Simulation summary

| compound | space group | system | functional | remark | result |
|---|---|---|---|---|---|
| alpha-Al2O3 | - | oxygen-site nitrogen neighboring aluminum-site silicon, charge -1, spin 1/2, about C1 symmetry, nucleus: O with 1 Si at 1.76 Å and 3 Al at 1.88 to 2.07 Å, 1.76 Å from the atom with the most spin, mean of 2 alike | DD-PBE0 on HSE06 geometries | this charge is never the stable one; the sign means little, as η is near 1 | ¹⁷O C_Q 2.66 MHz |
| periclase (MgO) | - | oxygen-site nitrogen neighboring hydrogen at an interstitial site, charge -1, spin 1/2, about Cs symmetry, nucleus: O with 1 H at 1.91 Å and 6 Mg at 2.02 to 2.26 Å, 1.91 Å from the atom with the most spin, mean of 2 alike | DD-PBE0 on HSE06 geometries | this charge is never the stable one; the sign means little, as η is near 1 | ¹⁷O C_Q 0.65 MHz |
| baddeleyite-type HfO2 | - | oxygen-site carbon neighboring hafnium-site lanthanum, charge +2, spin 1/2, on the O site with 3 Hf at a mean 2.08 Å, about C1 symmetry, nucleus: O with 1 C at 1.40 Å and 3 Hf at 2.22 to 2.39 Å, 1.4 Å from the atom with the most spin | r2SCAN on HSE06 geometries | - | ¹⁷O C_Q -6.78 MHz; net unpaired spin inside the atomic Voronoi polyhedron 0.101 electrons |
| monoclinic ZrO2 | - | zirconium-site gallium neighboring fluorine at an interstitial site, charge -1, spin 1/2, about C1 symmetry, nucleus: O with 3 Zr at 2.06 to 2.14 Å, 2.49 Å from the atom with the most spin | r2SCAN on HSE06 geometries | this charge is never the stable one | ¹⁷O C_Q -0.86 MHz; net unpaired spin inside the atomic Voronoi polyhedron 0.042 electrons |
| HfZrO4 | Pc | La on Zr's site next to Si on Hf's site, polar orthorhombic phase, Hf and Zr in alternate (001) planes, charge 0, spin 1/2, about C1 symmetry, nucleus: O with 2 Hf at 2.09 to 2.22 Å, 1 O at 2.19 Å and 1 Zr at 2.20 Å, 2.19 Å from the atom with the most spin | r2SCAN on HSE06 geometries | a lower, rearranged state exists | ¹⁷O C_Q -4.39 MHz; net unpaired spin inside the atomic Voronoi polyhedron 0.359 electrons |
| rutile GeO2 | - | germanium-site aluminum neighboring germanium-site gallium, charge 0, spin 1, about Cs symmetry, nucleus: O with 2 Ge at 1.86 to 1.88 Å and 1 Al at 1.87 Å, 2.62 Å from the atom with the most spin, mean of 2 alike | r2SCAN on HSE06 geometries | - | ¹⁷O C_Q 5.69 MHz; net unpaired spin inside the atomic Voronoi polyhedron 0.048 electrons |
| HfSiO4 | I41/amd | Y on Hf's site next to a vacancy of O, charge 0, spin 1/2, about Cs symmetry, nucleus: O with 1 Si at 1.63 Å and 2 Hf at 2.11 to 2.31 Å, 3.29 Å from the atom with the most spin, mean of 2 alike | PBEsol on HSE06 geometries | this charge is never the stable one; the sign means little, as η is near 1 | ¹⁷O C_Q -2.72 MHz |
| quartz (SiO2) | P3_221 | silicon-site germanium neighboring silicon-site tin, charge -1, spin 1/2, about C1 symmetry, nucleus: O with 1 Si at 1.59 Å and 1 Sn at 2.02 Å, 2.02 Å from the atom with the most spin | DD-PBE0 on HSE06 geometries | a lower, rearranged state exists; the sign means little, as η is near 1 | ¹⁷O C_Q 3.79 MHz |
| rutile SnO2 | P4_2/mnm | oxygen-site nitrogen neighboring oxygen-site nitrogen, charge +1, spin 1/2, about C1 symmetry, nucleus: O with 3 Sn at 2.06 Å, 3.73 Å from the atom with the most spin | r2SCAN on HSE06 geometries | this charge is never the stable one | ¹⁷O C_Q 6.42 MHz; net unpaired spin inside the atomic Voronoi polyhedron 0.018 electrons |